Computed values

Q: What does PBEsol give for Mn7S3Te4 [Imm2] (remark: not the ground state)?
A: The longitudinal wave velocity of the polycrystalline aggregate is 3.209 km/s, the speed of sound (shear waves, polycrystal) is 1.589 km/s and the θD from the mean sound velocity is 180.6 K.

Task: estimate the r2SCAN+D3(BJ)-ATM result for Al4TiSnO10 (aluminum titanium tin oxide) [Amm2].
Answer: effective mass of electrons 4.32 mₑ